Calculated properties

Q: What does hybrid DFT (HSE06) give for Ba$_{3}$CoRu$_{2}$O$_{9}$ (Cmcm)?
A: The calculated E$_{g}$ (direct) is 2.28 eV.

Task: estimate the hybrid DFT (HSE06) result for Rb$_{3}$(SeO$_{4}$)F (P$\bar{4}$3m).
Answer: calculated E$_{g}$ (direct) 6.02 eV and calculated E$_{g}$ (with SOC) 6.02 eV